r²SCAN run on YPt₂Si (No. 62), (1 0 0)-oriented surface, 10.9 Å thin film finished: DOS within ~0.2 eV of EF = 0.571 states/eV per atom
HSE run on Sc6Sn2Si (P-62m) finished: DOS within ~0.2 eV of EF = 0.714 states/eV per atom
HSE run on Sn₅Se₆ (No. 12) finished: DOS within ~0.4 eV of EF = 0.335 states/eV per atom
r²SCAN run on yttrium tetraboride (No. 127), Ag-on-Y substitution (Ag_Y), 1 out of 8 finished: cell length a = 7.110 Å, length of lattice vector c = 4.031 Å, doped-site bond distance d_avg, averaged over the 18 nearest neighbours = 2.933 Å, relative change in volume per atom = 0.534 %
HSE12s run on Ra₂MgSb₂ (No. 72) finished: calculated widest gap in the density of states around EF = 1.195 eV, calculated highest occupied to lowest unoccupied eigenvalue gap = 1.195 eV
GGA-PBEsol run on Pt₂Pd₂Sn, (100) slab, ~9 Å slab cut parallel to {100} of the tetragonal parent structure, with Ni occupying the outermost Pd sites finished: DOS within ~0.2 eV of EF = 0.950 states/eV per atom, spin polarisation in the vicinity of the Fermi level = -28.78 %, highest spin magnetic moment among all atomic sites = 0.471 Bohr magnetons
optB86b-vdW run on ZrI2Cl (Ama2) finished: DOS within ~0.4 eV of EF = 0.607 states/eV per atom
GGA-PBEsol run on zircon-type yttrium chromate(V), (1 1 0)-oriented surface, 7.5 Å thin film finished: DOS within ~0.2 eV of EF = 0.576 states/eV per atom, spin polarisation in the vicinity of the Fermi level = 99.11 %, highest spin magnetic moment among all atomic sites = 1.502 Bohr magnetons